Calculated properties

ordered In0.5Al0.5As0.25Sb0.75 (space group P3m1) by DFT (PBEsol) => lowest zone-center optical phonon frequency (negative if imaginary) 30.16 cm^-1, orientation-averaged phonon thermal conductivity at 300 K 10.39 W/m·K, in-plane (⊥ c) lattice thermal conductivity at 300 K 11.92 W/m·K, c-axis lattice thermal conductivity at 300 K 7.351 W/m·K, mean phonon thermal conductivity κ_ph at 300 K, excluding phonon-isotope scattering 10.46 W/m·K
nickel monosilicide (NiSi) (space group Pmmn), +3% shear strain between [010] and [100] by PET-MAD-S 1.6 (machine-learned potential) => lowest zone-center optical phonon frequency (negative if imaginary) 173.7 cm^-1
Cd2ZnS3 (space group P6_3mc) by PET-OMat-S (machine-learned potential) => lowest zone-center optical phonon frequency (negative if imaginary) 28.95 cm^-1
MgScPtAu (space group F-43m), on the lattice of MgScPtCu by DFT (PBEsol) => lowest zone-center optical phonon frequency (negative if imaginary) 87.46 cm^-1
InGa2Zn (space group R-3m) by DFT (PBEsol) => lowest zone-center optical phonon frequency (negative if imaginary) 55.24 cm^-1
BeHgZn2S4 (space group R3m), +1.5% uniaxial strain along [1-100] by r2SCAN meta-GGA => lowest zone-center optical phonon frequency (negative if imaginary) 28.46 cm^-1, mean electronic dielectric constant ε_∞ 6.000, mean long-wavelength refractive index 2.450
InAl2PN2 (space group P3m1) by DFT (PBEsol) => lowest zone-center optical phonon frequency (negative if imaginary) 82.71 cm^-1
ordered Sr0.5Ca0.5GeSe2 (space group P2/m), -1.2% biaxial strain in the (001) plane by r2SCAN meta-GGA => lowest zone-center optical phonon frequency (negative if imaginary) -39.58 cm^-1, mean electronic dielectric constant ε_∞ 9.292, mean long-wavelength refractive index 3.048
MgZnHgO3 (space group P2/m), +2% uniaxial strain along [001] by r2SCAN meta-GGA => lowest zone-center optical phonon frequency (negative if imaginary) 68.29 cm^-1, mean electronic dielectric constant ε_∞ 5.441, mean long-wavelength refractive index 2.333
Ru5Al2 (space group R-3m) by DFT (PBEsol) => lowest zone-center optical phonon frequency (negative if imaginary) 107.3 cm^-1
ordered Cs1.5Rb0.5CuP (space group Pm) by HSE06 hybrid DFT => lowest zone-center optical phonon frequency (negative if imaginary) 34.59 cm^-1
Zn3Sn2SiP6 (space group C2), on the lattice of Zn3SiGe2P6 by r2SCAN meta-GGA => lowest zone-center optical phonon frequency (negative if imaginary) 77.04 cm^-1